Computed values

HSE06 with r2SCAN's spin-orbit shift predicts that the SnS$_2$/MoTe$_2$ vdW heterojunction (remark: unreliable, as it has next to no gap) has a computed band gap E$_g$ of MoTe$_2$ of 1.37 eV and a computed band gap E$_g$ of SnS$_2$ of 2.46 eV.

r2SCAN+rVV10 with HSE06 band edges predicts that LiRhO$_2$(10$\bar{1}$4)/monoclinic Ga$_2$O$_3$(100) has a valence band offset ΔE$_v$ (positive if lower in Ga$_2$O$_3$) of 2.29 eV and a conduction band offset ΔE$_c$ (positive if lower in Ga$_2$O$_3$) of 1.51 eV.

r2SCAN+rVV10 with HSE06 band edges predicts that AgAlO$_2$(10$\bar{1}$0)/ZnSe(110) has a valence band offset ΔE$_v$ (positive if lower in ZnSe) of -1.04 eV and a conduction band offset ΔE$_c$ (positive if lower in ZnSe) of -0.506 eV.

r²SCAN gives a monoclinic double perovskite Sr$_2$YNbO$_6$(111) slab a surface formation energy of 1.18 J m-2.

r2SCAN+rVV10 with HSE06 band edges gives the InOCl/Mo$_{0.5}$W$_{0.5}$Te$_2$ vdW heterojunction (remark: this method failed a lab check: barrier for holes) a valence band offset ΔE$_v$ (positive if lower in InOCl) of 3.77 eV.

r2SCAN+rVV10 gives ZrSi$_2$(010) on SrGd$_2$O$_4$(001) a shortest nearest-neighbor distance across the interface of 1.69 Å and an interface dipole potential of 2.29 eV.

HSE06 with r2SCAN's spin-orbit shift gives the MoTeS/MoTe$_2$ vdW heterojunction a computed band gap E$_g$ of MoTe$_2$ of 1.37 eV and a computed band gap E$_g$ of MoTeS of 1.49 eV.

r2SCAN+rVV10 with HSE06 band edges predicts that InGaSb$_2$(100) [zincblende (110)]/Sr$_4$P$_2$O(001) has a valence band offset ΔE$_v$ (positive if lower in Sr$_4$P$_2$O) of 0.992 eV and a conduction band offset ΔE$_c$ (positive if lower in Sr$_4$P$_2$O) of -0.801 eV.

r2SCAN+rVV10 with HSE06 band edges gives the WSeS/In2Se3-tet vdW heterojunction (remark: this method failed a lab check: barrier for holes) a valence band offset ΔE$_v$ (positive if lower in WSeS) of 0.416 eV.

r2SCAN+rVV10 with HSE06 band edges predicts that ZnO(11$\bar{2}$0)/SnO(001) has a valence band offset ΔE$_v$ (positive if lower in SnO) of -1.64 eV and a conduction band offset ΔE$_c$ (positive if lower in SnO) of 0.639 eV.

r2SCAN+rVV10 with HSE06 band edges predicts that a film of Ir(001) on LaAlO$_3$(11$\bar{2}$0) has a Schottky barrier height for electrons of 2.01 eV.

r2SCAN+rVV10 gives the ZrSiS/1L-MoTe$_2$ junction an ideal work of separation (unrelaxed) of 0.308 J m-2, an interlayer distance of 3.50 Å, a work function Φ of the contact of 4.82 eV and a ΔE$_{vac}$ on adding the sheet of -0.0410 eV.